DFT results

Task: estimate the HSE06 ΔSCF on r2SCAN geometries result for the complex formed by Ga replacing Al and Cl replacing O ($\mathrm{Ga_{Al}}$–$\mathrm{Cl_{O}}$) in α-aluminium oxide (R$\bar{3}$c, rhombohedral) (charge +1, atom: Al with 5 O at 1.77 to 2.04 Å and 1 Cl at 2.25 Å, 2.3 Å from the defect) (remark: such values missed their lab check, which had only other elements).
Answer: core-level Al 2p binding-energy shift (relative to the perfect crystal) 0.60 eV

Q: What does r2SCAN ΔSCF give for the complex formed by C replacing O and Al replacing Zr ($\mathrm{C_{O}}$–$\mathrm{Al_{Zr}}$) in monoclinic zirconium oxide (charge +1, on the O site with 3 Zr at 2.05 to 2.16 Å, atom: Al with 4 O at 1.83 to 1.94 Å and 1 C at 1.92 Å, part of the defect) (remark: such values missed their lab check, which had only other elements)?
A: The core-level Al 2p binding-energy shift (relative to Al on Zr's site at charge -1) is -0.99 eV, the initial-state part of the Al 2p shift (relative to Al on Zr's site at charge -1) is -0.83 eV and the final-state (screening) part of the Al 2p shift (relative to Al on Zr's site at charge -1) is -0.16 eV.

Q: What does HSE06 ΔSCF on r2SCAN geometries give for K replacing Al ($\mathrm{K_{Al}}$) in AlN (aluminium nitride) (charge -2, atom: Al with 4 N at 1.80 to 1.92 Å, 3.2 Å from the defect) (remark: such values missed their lab check, which had only other elements)?
A: The core-level Al 2p binding-energy shift (relative to the perfect crystal) is -1.22 eV.

Q: What does LAK ΔSCF on r2SCAN geometries give for an Al atom (bonded to 8 Ti at 2.69 to 3.12 Å, 1 Hf at 2.79 Å and 1 La at 3.18 Å; bonded to the added La; in the electrode's outer plane) at La on Hf's site (2.7 Å into the amorphous HfO2 from the electrode's outer plane) in a stack of Ti$_3$AlC(001)/a-HfO$_2$/Ti$_3$AlC(001) stack (remark: atoms' shifts narrowly missed their lab check; one small model of the interface; the stack's own moments are left out; the frozen core made Al's shifts 12% off in test molecules)?
A: The core-level Al 2p binding-energy shift (relative to the mean line inside the electrode without the defect) is -0.62 eV.

Task: estimate the r2SCAN ΔSCF on HSE06 geometries result for an Al atom (bonded to 3 O at 1.72 to 1.97 Å and 1 Al at 2.57 Å; 2.6 Å from the defect's centre; 0.7 Å into the amorphous Al2O3 from the interface) at an O vacancy with added H (charge -1; 1.4 Å into the amorphous Al2O3 from the interface) in a stack of a-Al$_2$O$_3$-coated a-SiO$_2$ (remark: atoms' shifts narrowly missed their lab check; one small model of the interface; includes a wider rearrangement of the stack; the frozen core made Al's shifts 12% off in test molecules).
Answer: core-level Al 2p binding-energy shift (relative to the same atom without the defect) -1.37 eV